When the elementary step Al(CH3)2Cl* → Al(CH3)2* + Cl* on Al3Ti(110) (Al termination) with N(CH3)2 pre-adsorbed at 3.6 per nm² (1.4 nm² cell) is calculated with optB88-vdW//rev-vdW-DF2 (remark: the same calculation in rev-vdW-DF2 missed its lab check on clean surfaces' barriers; an adsorbed state may be short-lived; the layer rearranges into a higher form than its reference, and a lower one may exist), the forward barrier Ea,fwd, referenced to the adsorbed reactant is 0.36 eV.
We ran r²SCAN+rVV10 on the band of the Si-O stretch of OH bonded to Si (mixed with the motion of the slab's own bonds; the lower in wavenumber of 2 such; one mode per cell) at the reacting site before the step O-H* + (O)2Hf(C5H5)(NMe2)* → (O)3Hf(C5H5)* + HNMe2 (earlier: HfCp(NMe2)3 binds at O-H and loses NMe2 as HNMe2, then the grafted group loses NMe2 as HNMe2 to another O-H) on amorphous SiO2 slab bearing 4.1 OH per square nanometer of surface (1.5 nm² cell) (remark: such values missed their lab check in r2SCAN+rVV10; one small patch, and a learned potential made the glass) and found that its band position (harmonic approximation) is 919 cm^-1 and its vibrational wavenumber in the harmonic approximation with hydrogen exchanged for deuterium is 918 cm^-1.
We ran transition-state theory with Eckart tunneling on ωB97M-V//ωB97X-D3(BJ) on the protolysis of Al(CH3CH(CH3)O)(CH3)2 by CH3OH in the gas phase, giving Al(CH3O)(CH3)2 and CH3CH(CH3)OH (remark: this method missed its lab check on rates; overstated, as the saddle lies below the reactants) and found that its log10 k at 100 °C (high-pressure limit, k in cm³ molecule⁻¹ s⁻¹) is -9.6, its log10 k at 200 °C (high-pressure limit, k in cm³ molecule⁻¹ s⁻¹) is -9.6, its log10 k at 300 °C (high-pressure limit, k in cm³ molecule⁻¹ s⁻¹) is -10.0 and its log10 k at 400 °C (high-pressure limit, k in cm³ molecule⁻¹ s⁻¹) is -10.6.
When interstitial Ir in amorphous NbN (relaxed from the largest voids, mean over sites) is calculated with DFT (r2SCAN) (remark: this method missed its lab check; a learned potential made the glass; other atoms move most in some hops; an estimate, as the glass settled further at some sites; the glass settled further at some sites; single hops understate the barrier to diffusion), the dissolution energy at the saddle point of the lowest-barrier hop, relative to bulk Ir is 2.60 eV.
We ran DD-RSH-CAM on a Na-on-In substitution (Na_In) in cubic ordered In0.25Al0.75As [No. 215] (an ordered alloy) (remark: not converged with the cell's size) and found that its spectral width of the emission at T = 300 K (e⁻ capture, initial q = -1) is 0.31 eV.
When H3PO4-induced Ti–N bond rupture in the oxidized titanium nitride surface model Ti(OH)3-NHTi(OH)3 under aqueous conditions (3 further explicit waters, etchant at 1 mol/L, a path on which the metal first binds the new group) is calculated with r²SCAN-D4/SMD//B3LYP-D4 (remark: this method missed its lab check; no saddle was found, so a constrained structure stands in for it; includes the metal's uptake of water; the metal may hold too few waters; forms with a further bridge, which can be much lower, were left out), the Gibbs free energy of TS2 (Ti–N bond cleavage with H transfer) relative to the separated reactants at 25 °C is -34.0 kJ/mol.
We ran r²SCAN+rVV10 on a gain peak (mostly the antisymmetric deformation of CH3 bonded to C) in the infrared difference spectrum (after less before, reacting groups only, field normal to the surface, 20 cm-1 line width) of the step Si-H* + Hf(MeCp)2Me(OMe) → Si-Hf(MeCp)2(OMe)* + CH4 on dimerized Si(100) slab (2×1 reconstruction, one terminal H per dimer atom) (1.2 nm² cell) (remark: not checked against measurements; the product may have lower forms) and found that its per-cell gain in infrared absorption intensity, given as that of one equally tall line is 9.0 km/mol.
When the reaction Pb* + 2 F* + 2 NH3(g) → Pb vacancy + PbF2(NH3)2(g) at a top Pb atom (originally bonded to 7 F) on (111) face of β-PbF2 (1.35 nm² cell) is calculated with ωB97M-V//r²SCAN+rVV10 (remark: not checked against measurements; the vacancy's form may be peculiar to r2SCAN+rVV10), the ΔE_overall per atom removed is 1.33 eV.
When a pair of substitutional aluminum (replacing ruthenium) and interstitial oxygen atoms in hexagonal Ru [No. 194] (96-site supercell, 1.75 Å apart, sharing no host neighbours, O beside 3 Ru) is calculated with DFT (r2SCAN), the change in relaxation volume upon pair formation is -1.8 Å3, the largest shift in position of any host atom is 0.27 Å, the Bader charge on Al is 2.17 e, the nearest Al–Ru separation is 2.48 Å, the Al off-site displacement is 0.35 Å and the Bader charge on O is -1.19 e.
We ran PBEsol on rescaled r²SCAN geometries on a free-standing 2.94 nm thick (110) film of MoSi2 [I4/mmm] (13 atomic layers, with 5.6 O atoms/nm² adsorbed in an ordered layer on the top face) and found that its density of states at the Fermi energy per conductor atom is 0.181 states/(eV atom).
When tetragonal O2Sn [No. 136] (rutile-type structure, in shear on (110) along [001], other stresses relaxed) is calculated with DFT (r2SCAN), the effective elastic constant of the slowest sound wave at shear strain γ = 24.5% is 4.5 GPa.
We ran PBEsol on HSE06 geometries on Al on Si's site next to P on Si's site in HfSiO4 [I41/amd] (charge +1, spin 1/2, about Cs symmetry, nucleus: Hf with 8 O at 2.10 to 2.33 Å, 2.33 Å from the atom with the most spin) and found that its net unpaired spin inside the atomic Voronoi polyhedron is -0.007 electrons.
When the gas-phase dissociative electron attachment e⁻ + CoCp(py) → Co(py) + Cp⁻ (py: pyridine) is calculated with B2GP-PLYP-D3(BJ)//ωB97X-D3(BJ) (remark: not checked against measurements), the 0 K thermochemical threshold energy is 2.19 eV.
When an As-on-Hf substitution (As_Hf) in monoclinic HfO2 (charge +1, no free-carrier scattering, 1e20 defects/cm³) is calculated with r²SCAN + T-matrix and Boltzmann transport (remark: this method missed its lab check on dopants that give free carriers; the host's anharmonic force constants fit less well than usual), the average phonon-defect scattering rate at 1.5 THz due to the mass difference only is 0.37 ns⁻¹, the average phonon-defect scattering rate at 2 THz due to the mass difference only is 1.2 ns⁻¹, the average phonon-defect scattering rate at 3 THz due to the mass difference only is 7.9 ns⁻¹, the average phonon-defect scattering rate at 4 THz due to the mass difference only is 30 ns⁻¹, the average phonon-defect scattering rate at 6 THz due to the mass difference only is 44 ns⁻¹ and the average phonon-defect scattering rate at 8 THz due to the mass difference only is 46 ns⁻¹.
We ran hybrid DFT (HSE06) on interstitial H near the SiO2/GaN(1-100) interface (2.1 Å into the amorphous SiO2 from interface 1, bonded to 1 O at charge +1, bonded to 1 Ga at charge -1) (remark: one site in one model; the H stays a proton, with its electrons on the stack's own atoms; this method missed its lab check) and found that its isotropic 69Ga hyperfine splitting constant of the atom bearing the most spin density, in the 0 charge state is 4461.8 MHz.
When AlN:As (P63mc, [As] = 1.3×10²¹ cm⁻³, 2.78% of N sites) (periodic array of neutral dopants, at the undoped r2SCAN lattice, no spin-orbit coupling) is calculated with LAK on r²SCAN geometries (remark: not checked against measurements; the valence band edge is ill-defined), the valence band edge shift due to doping (lowest split component) is -0.198 eV, the spectral weight in the lowest-energy level arising from valence band edge splitting is 74 %, the change in energy with doping of the next-to-lowest level arising from valence band edge splitting is 0.763 eV and the spectral weight of the second-lowest VBM-derived level is 23 %.
We ran RPBE on rescaled r²SCAN geometries on the C-N pair (interstitial C and interstitial N) in Mo [Im-3m] (108-site supercell, 2.51 Å apart, sharing 1 host neighbour, C beside 6 Mo, N beside 4 Mo) (remark: not checked against measurements; the interaction reaches far, so further shells and periodic images may matter) and found that its binding energy of the complex (positive if association is favoured) is -0.591 eV.
We ran RPBE//rev-vdW-DF2 on dissociation of adsorbed SiI2N(CH3)2 into SiIN(CH3)2* and I* on Si-terminated Mo5Si3(110) (remark: not checked against measurements) and found that its ΔrE for separately adsorbed species is -1.12 eV.
When vacancy-mediated Ga diffusion in cubic CTa [No. 225] (on C's site, paired with a vacancy of C) is calculated with DFT (r2SCAN) (remark: not checked against measurements; activation energies built on it missed their lab check), the barrier to long-range 3D migration is 3.44 eV and the peak energy of the highest impurity–vacancy exchange step, measured from the most strongly bound impurity–vacancy pair is 3.44 eV.
We ran r²SCAN with HSE06 band edges on interstitial Cr in Al7BN8 [Cm] (an ordered alloy) (remark: a lower state may be missing; an unsure finite-size correction) and found that its zero-phonon line for hole capture in charge state +2 is 2.61 eV and its E_rel (h⁺ capture at q = +2) is 1.84 eV.
When the reaction Ti(N(CH3)2)4* → Ti(N(CH3)2)3* + N(CH3)2* on Si-terminated C54-TiSi2(111) precovered with 8.8 Si per nm² (1.82 nm² cell) is calculated with rev-vdW-DF2 (remark: this method missed its lab check on clean surfaces' barriers; the surface itself rearranges; the barrier may be far too high, as the path may not begin at the reactant's lowest pose; the search may have missed a lower arrangement of the layer), the transition-state energy relative to the separately adsorbed products is 1.19 eV.
We ran DFT (r2SCAN) on vacancy-mediated Li diffusion in cubic AlIr [No. 221] (on Ir's site, paired with a vacancy of Ir) (remark: not checked against measurements; the ideal crystal is unstable in this method; may not be converged with the cell's size) and found that its Eb(solute–vacancy), with Eb > 0 for attraction is -0.16 eV.
When the reaction SiHCl* → SiCl* + H* (decomposition of an adsorbed fragment; the group's H moves to a surface Ge atom that is bonded to its site) bridging neighbouring atoms of two dimers in one row (Si and Si) on otherwise clean Si0.5Ge0.5(001)-2×1, strained to the lattice of Si (−2.0%) (2.36 nm² cell) is calculated with rev-vdW-DF2//r²SCAN+rVV10 (remark: r2SCAN+rVV10 missed its lab check on barriers; one random arrangement of the alloy; the reference surface relaxed to a lower form), the forward activation energy is 0.94 eV and the energy barrier of the reverse step is 0.66 eV.
We ran harmonic transition-state theory on r²SCAN+rVV10//rev-vdW-DF2 on the elementary step Si3H8* ⟶ SiH3SiH2* + SiH3* on Mo3Si(110) (Si termination) precovered with 3.0 CO/nm² (1.35 nm² cell) (remark: the same calculation in rev-vdW-DF2 missed its lab check on clean surfaces' barriers) and found that its log10 of the reactive sticking probability at 300 °C, assuming no blocking by the layer is 0.0.
We ran PBEsol ΔSCF on r²SCAN+rVV10 geometries on a C atom (bonded to H and 2 C) of intact adsorbed hexafluoroacetylacetone (enol) on bare Al(111) slab (coverage 0.91 per nm²) (remark: its lab check passed, but had no case like this) and found that its C 1s core-level binding energy (CLBE, Fermi-level reference, aligned to one measured peak) is 284.59 eV.
We ran r²SCAN ΔSCF on an O atom (neighbours Ga at 1.84 Å (which has 4 O), Zn at 1.93 Å (4 O), In at 2.15 Å (5 O)) in amorphous In-Ga-Zn-O (In:Ga:Zn = 1:3:2) (defect-free, quenched sample 6) (remark: not checked against measurements; a learned potential made the glass) and found that its ΔEB(O 1s) with respect to the pristine-film O average is -0.44 eV.
We ran r²SCAN on HSE06 geometries on the P–vacancy pair (P_Ge–v_Ge) in Ge (at the measured lattice, charge -2, spin 1/2, about Cs symmetry, nucleus: Ge with 4 Ge at 2.46 to 2.51 Å, 4.43 Å from the atom with the most spin, mean of 2 alike) (remark: probably depends on the cell's size; sensitive to the k-mesh) and found that its net unpaired spin inside the atomic Voronoi polyhedron is 0.016 electrons.
We ran LAK on r²SCAN geometries on a Zn atom (bonded to 5 O; 3.52 Å from the defect) at an O vacancy with one H 4.2 Å away (charge -1; as H on metal; the missing O was bonded to 4 Zn; the metals nearest to the vacant site are Zn at 1.5 Å, Zn at 1.7 Å, In at 2.1 Å, Zn at 2.7 Å and Zn at 3.3 Å) in amorphous In-Ga-Zn-O (In:Ga:Zn = 1:1:4) (remark: such values missed their lab check; a learned potential made the glass; it may ionize in a larger cell; metals trap two of the electrons, and in HSE06 such forms are almost never as stable as charge +1) and found that its ⁶⁷Zn quadrupolar coupling constant C_Q is -9.1 MHz.
When an interstitial O atom close to the interface of a-Al2O3 with bixbyite-type In2O3(001) (2.7 Å into the amorphous Al2O3 from interface 2, bonded to 1 Al + 1 In + 1 O at charge +2, bonded to 3 Al at charge -2, Fermi level at the VBM of bixbyite In2O3, against O2 molecules) is calculated with DFT (r2SCAN) (remark: one site in one model; the defect moves or rebonds away from this site; its depth differs with its charge; not checked against measurements), the E^f (q = -1) is 2.60 eV.
We ran PBE0-D3(BJ)/SMD//B3LYP-D4 on the aqueous cleavage of the Si-H bond of Si(SiH3)3-H (a cluster model of silicon) by F⁻ (4 further explicit waters, etchant at 1 mol/L, an alternative to the lowest path found, direct path with no adduct) (remark: this method missed its lab check) and found that its Gibbs free energy barrier at 25 °C (largest rise from the reactants or any preceding minimum) is 132.8 kJ/mol.
We ran transition-state theory on CCSD(T)//PBE0-D3(BJ) on the gas-phase reaction TiCl3(OtBu) → TiCl3(OH) + Me2C=CH2 (remark: not checked against measurements) and found that its base-10 logarithm of the high-pressure limiting rate constant (in s⁻¹) at 300 °C is -1.6 and its base-10 logarithm of the high-pressure limiting rate constant (in s⁻¹) at 400 °C is 0.7.
We ran r²SCAN-D4//ωB97X-D3(BJ) on gaseous MoCl(NCMe)2⁺ (quintet, rearranged, cation of: bis(acetonitrile)chloromolybdenum) and found that its E(triplet) − E(quintet) is 0.24 eV.